DFT results

r2SCAN gives Ca$_{7}$Ta$_{16}$TeO$_{48}$ [Cm] a shear modulus μ of 82 GPa and an elastic modulus (E) of 209 GPa.
r2SCAN gives BaPd$_{2}$Zn$_{2}$ [I4/mmm] a shear modulus μ of 21 GPa and an elastic modulus (E) of 57 GPa.
r2SCAN predicts that MgThN2 [R-3m] has a shear modulus μ of 45 GPa and an elastic modulus (E) of 120 GPa.
r2SCAN+rVV10 gives B3 MgTe a shear modulus μ of 13 GPa and an elastic modulus (E) of 36 GPa.